{"formula": "monoclinic hafnium(IV) oxide", "case": "iridium interstitial, charge +2, spin 1/2, about Ci symmetry, nucleus: O with 4 Hf at 2.19 to 2.28 Å, 2.64 Å from the atom with the most spin, mean of 2 alike", "xc": "HSE06", "isotropic ¹⁷O hyperfine constant A_iso [MHz]": -50.5, "anisotropic part b of the ¹⁷O hyperfine interaction (A∥ = a_iso + 2b) [MHz]": -13.3, "spin density integrated over the atom's Voronoi cell [electrons]": 0.088, "s-orbital spin population in the atom's PAW sphere [electrons]": 0.006, "p contribution to the site's PAW-sphere spin magnetisation [electrons]": 0.067}
{"formula": "monoclinic zirconium(IV) oxide", "case": "gold-on-zirconium substitution, charge -2, spin 1/2, about C1 symmetry, nucleus: O with 3 Zr at 2.15 to 2.22 Å and 1 Au at 2.22 Å, 2.22 Å from the atom with the most spin", "xc": "DD-PBE0 on HSE06 geometries", "isotropic ¹⁷O hyperfine constant A_iso [MHz]": -69.9, "anisotropic part b of the ¹⁷O hyperfine interaction (A∥ = a_iso + 2b) [MHz]": -20.9, "oxygen-17 quadrupole coupling constant (QCC) [MHz]": -2.74, "spin density integrated over the atom's Voronoi cell [electrons]": 0.126}
{"formula": "corundum (aluminum(III) oxide)", "case": "iridium-on-aluminum substitution, charge +3, spin 3/2, about C3 symmetry, nucleus: O with 4 Al at 1.78 to 1.99 Å, 3.79 Å from the atom with the most spin, mean of 3 alike", "xc": "HSE06", "isotropic ¹⁷O hyperfine constant A_iso [MHz]": -0.93, "anisotropic part b of the ¹⁷O hyperfine interaction (A∥ = a_iso + 2b) [MHz]": -0.65, "oxygen-17 quadrupole coupling constant (QCC) [MHz]": 2.23, "η": 0.49, "spin density integrated over the atom's Voronoi cell [electrons]": 0.009, "p contribution to the site's PAW-sphere spin magnetisation [electrons]": 0.008}